DFT results

GGA-PBEsol gives La2RuIr3 [P6_3/mmc] an energy of formation of -0.53 eV per atom.
r²SCAN gives Mg_Al (site 3 of 3) in InAl3PAs3 [Pmm2] (1 in 12) a substitution energy of 0.90 eV.
GGA-PBEsol gives HfFeIr2Co2Ga2 [P-4m2] a volume of 13.3 Å³ per atom.
GGA-PBEsol predicts that Sr2CaGa2Ge2 [Immm] (remark: without LO-TO splitting) has a top optical phonon of 273 cm⁻¹.
r²SCAN+rVV10 gives Cl_S (site 3 of 3) in W3MoS3Te5 [P1] (1 in 6) a calculated widest gap near the Fermi level of 0.283 eV and a calculated gap between filled and empty levels of 0.000 eV.
SevenNet-l3i5 (machine-learned potential) predicts that CsSmS2 [P63/mmc] has an energy of formation of -1.83 eV per atom.
GGA-PBEsol predicts that Ca3Ag3As2P [P-62m] has a bulk modulus of 72 GPa.
r²SCAN gives the (101) surface of Ba2CaCu2ZnO6 [P4/mmm] (11.0 Å film) a mean distance to the nearest neighbour of 2.026 Å, a distance between the film's outermost nuclei of 10.05 Å and a shortest distance between two atoms of 1.719 Å.
HSE predicts that calcium tungstate (CaWO4) [C2/c] has a calculated widest gap near the Fermi level of 5.825 eV and a calculated gap between filled and empty levels of 5.825 eV.
MACE-MPA-0 (machine-learned potential) gives S_Te in ScPd5Te [P4/mmm] (1 in 4) a substitution energy of 0.64 eV.
GGA-PBEsol gives Rb2CoO3(110) surface [Cmce] (7.8 Å film) (remark: not the ground state) a surface energy of 0.33 J/m².
r²SCAN gives MnFe3Ni(100) surface [I4mm] (9.7 Å film) a work function of 3.85 eV.